First-principles data

When ordered SiTe₀.₇₅Se₀.₂₅ (space group #13) is calculated with r²SCAN+rVV10, the magnetic moment is 0.00 μB per atom. We ran r2SCAN on the tungsten chromium carbide WCr₄₇C₄₈ (space group #189) and found that its magnetic moment is 0.00 μB per atom. When ScMg2 (space group Cmcm) is calculated with r2SCAN (remark: the magnetic order is undecided), the magnetic moment is 0.07 μB per atom. When K2Mo3O10 (space group C2/c) is calculated with r2SCAN, the magnetic moment is 0.00 μB per atom. When the Ti-Rh-In compound Ti₅Rh₆In (space group #10) is calculated with r²SCAN+rVV10, the magnetic moment is 0.00 μB per atom. When the cesium lanthanum tungsten oxide CsLaW₂O₈ (space group #126) is calculated with HSE06, the magnetic moment is 0.00 μB per atom. When the La-Pd-Cu compound LaPd₈Cu₄ (space group #139) is calculated with r2SCAN, the magnetic moment is 0.00 μB per atom. We ran r2SCAN on Ni₅SiB (space group #125) and found that its magnetic moment is 0.00 μB per atom. We ran PBEsol on Ti8C3N2 (space group C2/m) and found that its magnetic moment is 0.00 μB per atom. When S₇F₄₈Se (space group #229) is calculated with rev-vdW-DF2, the magnetic moment is 0.00 μB per atom. We ran PBEsol on Y12Cu5In (space group Immm) and found that its magnetic moment is 0.00 μB per atom. When the silver bismuth telluride AgBiTe (space group #12) is calculated with r²SCAN+rVV10, the magnetic moment is 0.00 μB per atom. When the terbium nickel germanide TbNiGe₂ (space group #71) is calculated with r2SCAN (remark: 4f moments left out), the magnetic moment is 0.00 μB per atom. When ordered Mg₀.₅Cd₀.₅GeP₂ (space group #82) is calculated with HSE06, the magnetic moment is 0.00 μB per atom. When rutile-type ZnF₂ is calculated with r2SCAN, the magnetic moment is 0.00 μB per atom. When the Y-Sc-Ni compound YSc₃Ni₄ (space group #11) is calculated with r2SCAN, the magnetic moment is 0.00 μB per atom. We ran r2SCAN on Ca2MnIrO6 (space group P21/c) and found that its magnetic moment is 0.20 μB per atom. When the manganese zinc carbide Mn₃ZnC (space group #221) is calculated with r2SCAN (remark: the magnetic order is undecided), the magnetic moment is 1.99 μB per atom. In experiments on it, the saturation moment per atom is 0.948 μB (perovskite, ferromagnetic, per Mn atom). When ScNi3Ga2 (space group P63/mmc) is calculated with r2SCAN, the magnetic moment is 0.00 μB per atom. We ran HSE06 on Na₂TeO₃ (space group #14) and found that its magnetic moment is 0.00 μB per atom. We ran r²SCAN+rVV10 on the europium nickel arsenide EuNi₄As₂ (space group #136) and found that its magnetic moment is 0.00 μB per atom. We ran r2SCAN on the manganese iron boride MnFeB₃ (space group #63) and found that its magnetic moment is 0.00 μB per atom. When the yttrium chromium silicide Y₂₀CrSi₁₁ (space group #38) is calculated with r2SCAN, the magnetic moment is 0.10 μB per atom. We ran r2SCAN on the hafnium rhenium nitride Hf₂ReN₂ (space group #139) and found that its magnetic moment is 0.00 μB per atom. We ran PBEsol on the cobalt nickel silicide CoNi₇Si₈ (space group #2) and found that its magnetic moment is 0.00 μB per atom. When the copper zinc gallium sulfide CuZn₂GaS₄ (space group #82) is calculated with r2SCAN, the magnetic moment is 0.00 μB per atom. When the cobalt tin telluride Co₂Sn₃Te₃ (space group #148) is calculated with r2SCAN, the magnetic moment is 0.00 μB per atom. We ran r2SCAN on the cerium zinc germanide CeZnGe (space group #194) (remark: the magnetic order is undecided) and found that its magnetic moment is 0.00 μB per atom. When ZnAlPSe (space group R3m) is calculated with HSE06+D3, the magnetic moment is 0.00 μB per atom. We ran r2SCAN on RuTi₁₂Zr₃Ba₁₆O₄₈ (space group #1) (remark: the magnetic order is undecided) and found that its magnetic moment is 0.03 μB per atom. We ran r2SCAN on the magnesium cadmium sulfide Mg₅CdS₆ (space group #12) and found that its magnetic moment is 0.00 μB per atom. We ran r2SCAN on the ytterbium iron oxide Yb₂Fe₃O₇ (space group #194) and found that its magnetic moment is 0.00 μB per atom.